Calculated properties

At the GGA-PBEsol level, the (211) surface of Pt4ZnSi3 (space group Pmn21) shows a specific surface energy of 1.69 J/m².